Calculated properties

At the r2SCAN level, an O vacancy holding one H in amorphous In-Sn oxide (In:Sn = 5:1) (charge +1, with H bonded to In at 1.84 Å, In at 2.23 Å, Sn at 2.30 Å, and 2.54 Å from the nearest O) (remark: a learned potential made the glass; this method's wavenumbers just missed their lab check) shows a highest hydrogen mode frequency, harmonic of 1416 cm^-1 and a Bader charge on H of -0.47 e.

At the r2SCAN+rVV10 level, the band of the O-H stretch of OH bonded to Hf and Si (one mode per cell) at the reacting site before the step O-HfCl(OH)2* + H2O → O-Hf(OH)3* + HCl (earlier: HfCl4 binds at O-H and loses Cl as HCl, then H2O replaces the grafted group's Cl with OH, releasing HCl (twice)) on α-cristobalite SiO$_{2}$(101) slab bearing 4.9 single silanols (≡Si-OH) per square nanometer of surface (in-plane cell area of 1.6 nm²) (remark: not checked against measurements) shows a per-cell infrared absorption intensity for light polarized normal to the surface of 12 km/mol.

According to rev-vdW-DF2, the reaction Ir(cod)(Cp)* → Ir(cod)* + (Cp)* on Ir(211) (cod: 1,5-cyclooctadiene) (remark: this method missed its lab check; the path may rise further; only an estimate, as no saddle converged) has an energy of the activated complex relative to the reactant in the gas phase of -2.64 eV.

According to HISS, $\mathrm{Se_{As}}$–$\mathrm{V_{As}}$ in zinc blende AsGa in F$\bar{4}$3m (total spin moment of 1 μB in the +1 charge state and 0 μB in the 0 charge state) (remark: one charge is never the lowest (negative U); this method missed its lab check) has a (+/0) defect level above the top of the valence band of 0.62 eV and a (+/0) defect level below the bottom of the conduction band of 1.10 eV.

At the G0W0@ωB97X-D3(BJ)//ωB97X-D3(BJ) level, gaseous ZnMe2(NCMe) (name: (acetonitrile)dimethylzinc) shows an ionisation energy of occupied level 1, counted from the highest, degenerate levels grouped of 8.7 eV.

At the r2SCAN with HSE06 band edges level, the $\mathrm{Y_{Hf}}$ defect in t-HfO$_{2}$ (remark: this method missed its lab check) shows a maximum stable charge state, q$_{max}$ of 1 e and a lowest value of q among the stable charge states of -1 e.

At the transition-state theory on RPBE with PBEsol's prefactor level, a single Zr adatom at a close-packed step of V(110) (remark: the same calculation in r2SCAN+rVV10 missed its lab check on barriers) shows a rate constant k(25 °C) per path for terrace hops of 2.1e+10 s⁻¹ and a rate constant k(100 °C) per path for terrace hops of 5.2e+10 s⁻¹.

According to PBE0-D3(BJ) on r2SCAN+rVV10 geometries, the reaction Si-O + NH3 → Si-NH2 + H-O of one molecule with one Si-O bond in a-La$_{2}$Si$_{2}$O$_{7}$ (breaking one 1.64 Å bond picked to give a low-energy product, where the target Si has 4 bonds to O and the outgoing O has 1 to Si and 2 to La, the breaking one meeting the others at 86° and 165°) (remark: barely checked against measurements; a learned potential made the glass; other bonds change too; probably about 0.2 eV too low, to judge by coupled cluster on molecules; the search is unsure in glasses with a metal) has an E$_{TS}$ (vs. free gas + empty glass) of 1.73 eV.

According to optB88-vdW on rev-vdW-DF2 geometries, an ordered monolayer of the phosphonic acid C18H39O3P (R-PO(OH)2 → RPO3H* + ½ H2, R = octadecyl) on clean Cu(110) single-crystal surface (surface density 3.19 molecules per nm², 2 in each cell) (remark: not checked against measurements; a thicker slab binds a little more weakly) has a monolayer formation energy per molecule from the uncoated substrate and the vapor (negative values favorable) of -3.86 eV.

At the HSE06+D3(BJ) level, V_S + Cl near the interface of amorphous SiO$_{2}$ on single-layer MoS$_{2}$ (distance to interface 1 = 1.5 Å, in 1L-MoS$_{2}$) (remark: one site in one model; not checked against measurements) shows a passivation reaction energy (negative if exothermic) exchanging atoms with Cl$_{2}$ molecules at a Fermi level at mid-gap of monolayer MoS$_{2}$ of -2.64 eV and a passivation reaction energy (negative if exothermic) from HCl, releasing 1/2 H2 (Fermi level at mid-gap of monolayer MoS2) of -1.67 eV.

According to r2SCAN-D4//ωB97X-D3(BJ), gaseous Ni(N(CH3)2)(tmeda)Cl (tmeda: tetramethylethylenediamine) has a S–T gap (E$_{singlet}$ − E$_{triplet}$) of -0.2 kJ/mol.

At the HSE06 (partly with r2SCAN force constants) + T-matrix and Boltzmann transport level, the $\mathrm{Si_{Zn}}$ defect in sphalerite SeZn (+2 charge state, 1 × 10²⁰ defects per cm³, excluding phonon scattering by free carriers) (remark: the same calculation in r2SCAN missed its lab check on dopants that give free carriers) shows an average phonon-defect scattering rate at 0.5 THz due to the mass difference only of 0.0060 ns⁻¹, an average phonon-defect scattering rate at 1 THz due to the mass difference only of 0.12 ns⁻¹, an average phonon-defect scattering rate at 1.5 THz due to the mass difference only of 0.92 ns⁻¹, an average phonon-defect scattering rate at 2 THz due to the mass difference only of 6.0 ns⁻¹ and an average phonon-defect scattering rate at 3 THz due to the mass difference only of 38 ns⁻¹.

At the rev-vdW-DF2//r2SCAN+rVV10 level, the reaction Ti(SCH3)3* + CH3SH(g) → Ti(SCH3)4* + H* (on O) at a top Ti atom (originally bonded to 5 O) on bare rutile TiO2(110) (1.15 nm² cell) (remark: not checked against measurements; a state may be metastable; sensitive to the slab's thickness) shows a reaction energy of the ligand's uptake of -0.42 eV.

At the r2SCAN+rVV10 level, the polar Pca2₁ phase of Hf$_{0.5}$Zr$_{0.5}$O$_{2}$ with 6.25 cat.% Y and H on 3.12% of anion sites (stress-free, one Hf$_{15}$Zr$_{15}$Y$_{2}$O$_{62}$H$_{2}$ SQS, homogeneous ferroelectric reversal, oxygen shifting across the cation planes via the Pbcm phase) shows an average displacement of the anions with respect to the cations of 0.713 angstrom and an anion effective charge Z$_{eff}$ averaged over its displacement of -1.95 e.

According to rev-vdW-DF2, the band of the antisymmetric N-C stretch of CH3 bonded to N (the higher in wavenumber of 2 such; 2 modes per cell) at the reacting site after the step Ti(NMe2)4 → Ti(NMe2)3* + NMe2* on Ru(0001), with a quarter layer of O in hcp hollows (2×2) (1.0 nm² cell) (remark: not checked against measurements; the product may have lower forms) has a per-cell infrared absorption intensity for light polarized normal to the surface of 16 km/mol.

At the LAK on r2SCAN geometries level, a Zn atom (with a share of the trapped electrons; neighbours O at 1.93, 1.95 and 2.40 Å; nearest metal Ga at 2.42 Å; 1.56 Å from the defect) at an O vacancy with one H 2.0 Å away (charge -1; as H on metal; the missing O was bonded to 1 In, 1 Ga and 1 Zn; the metals nearest to the vacant site are Zn at 1.6 Å, Ga at 1.7 Å, In at 2.3 Å, Zn at 3.4 Å and In at 3.4 Å) in a-InGaZnO (In:Ga:Zn = 5:1:6) (remark: such values missed their lab check; a learned potential made the glass; it may ionize in a larger cell; metals trap two of the electrons, and in HSE06 such forms are almost never as stable as charge +1) shows a ⁶⁷Zn NMR quadrupolar coupling parameter C_Q of 34.1 MHz and an electric field gradient asymmetry parameter of 0.37.

At the ωB97M-V/SMD//B3LYP-D4 level, the oxidative attack of aqueous H$_{2}$O$_{2}$, accompanied by the F⁻ ion, on the Ge–Si bond of the SiGe model cluster Ge(OH)$_{3}$-SiH$_{3}$ (3 additional explicit water molecules, 1 M preassociated etchant, stepwise oxidation) (remark: this method missed its lab check; B3LYP-D4 and ωB97M-V disagree, so the saddle may be misplaced; ωB97M-V's barriers for Ge and SiGe are far above those from measured etch rates) shows a gas-phase ΔE$_{el}$ part of the activation Gibbs energy at 25 °C of 127.8 kJ/mol, a continuum solvation contribution to ΔG‡ at 25 °C of -23.7 kJ/mol, a ZPE contribution to ΔG‡ at 25 °C of -13.3 kJ/mol, a thermal enthalpy contribution to the Gibbs free energy of activation at 25 °C of 2.1 kJ/mol and a ΔG‡ − ΔH‡ at 25 °C (entropic term, −TΔS‡) of -3.5 kJ/mol.

According to HSE06, Zn on Si's site near the interface of amorphous SiO2 on amorphous InGaZnO4 (1.1 Å into the amorphous SiO2 from interface 1, at a site bonded to 4 O) (remark: one site in one model; a metastable level; includes a wider rearrangement of the stack; not converged with the cell's size; this method missed its lab check) has an ε(-1/-2) − E$_{VBM}$, a-InGaZnO$_{4}$ of 1.24 eV, an E$_{CBM}$(a-InGaZnO$_{4}$) − ε(-1/-2) of 1.39 eV, an ε(-1/-2) − E$_{VBM}$, a-SiO$_{2}$ of 1.69 eV and an E$_{CBM}$(a-SiO$_{2}$) − ε(-1/-2) of 5.78 eV.

At the binary-encounter-Bethe (BEB) theory on G0W0 levels//ωB97X-D3(BJ) level, gaseous IrOI2 (name: diiodooxoiridium) (remark: not checked against measurements) shows a σ$_{ion}$ (total, electron impact, 70 eV) of 17.8 Å², a σ$_{ion}$ (total, electron impact, 100 eV) of 16.9 Å², a σ$_{ion}$ (total, electron impact, 200 eV) of 13.0 Å², a σ$_{ion}$ (total, electron impact, 500 eV) of 7.48 Å² and a σ$_{ion}$ (total, electron impact, 1000 eV) of 4.50 Å².

At the r2SCAN level, interstitial P in RuO2 in P42/mnm (most stable site, P next to 3 O, host Ru displaced off the lattice sites, P taken from P2 gas) (remark: not checked against measurements; run without spin, though r2SCAN would give the crystal moments) shows a solution energy without ZPE correction of -1.10 eV and a heat of solution with zero-point correction of -1.01 eV.

At the r2SCAN+rVV10 level, the band of the C-H stretch of CH3 bonded to Si (the lower in wavenumber of 2 such; one mode per cell) at the reacting site after the step SiMe3(NMe2) → SiMe3* + NMe2* on bare β-Si3N4(0001) (1.5 nm² cell) (remark: the product may have lower forms) shows an average length of the stretching bonds of 1.099 angstrom and a Cartesian harmonic force constant k coupling the two atoms along their bond of 28.9 eV/Å².

According to LC-ωPBE-D3(BJ)/SMD//B3LYP-D4, H$_{3}$O⁺-assisted cleavage of the Ge–Si bond by HF in water for the Ge(SiH$_{3}$)$_{2}$(OH)-SiH$_{3}$ cluster model of SiGe (with 3 extra waters treated explicitly, 1 mol L⁻¹ preassembled etchant, direct pathway involving no adduct) (remark: this method missed its lab check) has a relative Gibbs energy of the pre-reactive complex (25 °C, separated reactants as zero) of 8.1 kJ/mol, a ΔG(25 °C) for separated reactants → TS (Ge–Si cleavage with Ge–F formation and 2 H transfers) of 177.2 kJ/mol and a product-complex free energy at 25 °C, referenced to the free reactants of -1.2 kJ/mol.

At the rev-vdW-DF2//r2SCAN+rVV10 level, the etch step *GaF + *NH + HF(g) + H2O(g) → *GaF-F + *NH-H + H2O(g) (HF splitting its H-F bond over GaF and NH, with H2O as the proton's relay) on F/H-terminated GaN(10$\bar{1}$0) (one F per surface Ga, one H per surface N) (simulation cell of 0.99 nm²) (remark: not checked against measurements; a higher saddle may lie on the way; the saddle covers only a later part of the step; the saddle covers only part of the step) shows a reverse activation barrier with respect to the adsorbed final state of 0.30 eV.

According to r2SCAN on PBEsol geometries, hafnium atoms randomly occupying tungsten lattice sites in W in Im$\bar{3}$m (3.0 for every 100 atomic sites of the perfect crystal) has a DOS at E$_{F}$ of 0.39 states/(eV atom).

According to PW6B95-D3(BJ)//ωB97X-D3(BJ), the post-reaction complex of the ligand exchange TiBr$_{4}$ + In(CH$_{3}$)$_{3}$ → Ti(CH$_{3}$)Br$_{3}$ + In(CH$_{3}$)$_{2}$Br in the gas phase (spin singlet) (remark: not checked against measurements) has a ΔH(298 K) relative to separated reactants of -75.2 kJ/mol.

At the PBEsol level, the band of the antisymmetric C-H stretch of CH3 bonded to Si (2 modes per cell) at the reacting site after the step SiH3CH3(g) → SiH2CH3* + H* (at two bonded surface atoms (bare Si and bare Si)) on otherwise H-saturated Si(110) surface (in-plane cell area of 1.3 nm²) (remark: not checked against measurements; the product may have lower forms) shows a per-cell infrared absorption intensity for light polarized normal to the surface of 0.9 km/mol.

At the r2SCAN level, He bound to the Rh vacancy in RhSi in Pnma (remark: not checked against measurements) shows a log₁₀ c$_{v}$ for 50% He trapping at 100 °C (c$_{v}$ in vacancies per host atom) of -31.0, a log₁₀ c$_{v}$ for 50% He trapping at 400 °C (c$_{v}$ in vacancies per host atom) of -17.4 and a log₁₀ c$_{v}$ for 50% He trapping at 800 °C (c$_{v}$ in vacancies per host atom) of -11.2.

At the r2SCAN+rVV10 level, the reaction Ge-H* + Ti(NMe2)4 → Ge-Ti(NMe2)3* + HNMe2 (ligand exchange on a hydrogen-ended surface) on Ge(100)-(2×1):H, one H per surface dimer atom (A = 1.28 nm² per surface cell) shows a transition-state interatomic distance of the H–N bond made in the reaction of 1.41 angstrom, a transition-state interatomic distance of the Ti–Ge bond made in the reaction of 4.35 angstrom, a TS bond length of the Ge–H bond that is cleaved of 1.77 angstrom, a TS bond length of the Ti–N bond that is cleaved of 2.00 angstrom and a lower bound on the TS imaginary frequency of 818 cm^-1.

At the r2SCAN on r2SCAN+rVV10 geometries level, O-doped 2H-WSe$_{2}$ (P63/mmc) with 2.08% of Se sites substituted (6.7×10²⁰ cm⁻³) (bulk layered material, ordered neutral dopants, lattice constants fixed at pristine r2SCAN+rVV10 values, SOC neglected) (remark: not checked against measurements) shows a height of the conduction valley at 0.25 of the K-to-H distance above the conduction band minimum in the pristine host of 0.255 eV, a change upon doping in the energy offset from the CBM of the conduction valley at fractional position 0.25 on the path from K to H of -0.076 eV, an E$_{VBM}$ − E$_{v}$(K) in the undoped host of 0.224 eV and a variation with doping of the valence-band valley depth at K below the VB maximum of 0.066 eV.

At the r2SCAN level, the F-for-O substitution in amorphous In-Ga oxide with 1 In to every 2 Ga (at the oxygen site whose three bonds to gallium measured 1.86, 1.87 and 2.06 Å before defect formation) (remark: a learned potential made the glass; not checked against measurements; one site in one model) shows a Fermi level, counted upwards from the conduction band minimum, at which the ion takes two electrons and parts into a neutral O vacancy and a distant ion (charge +1) of 0.95 eV.

At the ωB97M-V/C-PCM//B3LYP-D4 level, GaF$_{2}$(H$_{2}$O)–NHGa(OH)$_{2}$(H$_{2}$O) + H2O (aqueous Ga–N cleavage, GaN cluster model) (hydrolytic cleavage in neat water with 3 additional explicit waters) (remark: this method missed its lab check; the change with temperature is unreliable; the metal has fewer neighbors than in many solids, so may react far more easily than its film; the metal may hold too few waters; ωB97M-V's barriers on metals are below measured ones; forms with a further bridge, which can be much lower, were left out) shows a log₁₀(k$_{TST}$/s⁻¹) per bond (pure H₂O, 80 °C) of 6.5 and a log₁₀(k$_{TST}$/s⁻¹) per bond (pure H₂O, 160 °C) of 6.0.

At the rev-vdW-DF2 level, the band of the symmetric N-C stretch of CH3 bonded to N (3 modes per cell) at the reacting site after the step O-H* + Hf(NMe2)4 → O-Hf(NMe2)3* + HNMe2 on hydroxylated MgO(111) with 13.1 bridging OH groups per nm² (in-plane cell area of 0.9 nm²) (remark: such values missed their lab check in r2SCAN+rVV10; the product may have lower forms) shows an ω$_{harm}$ (intensity-weighted mean) of 937 cm^-1.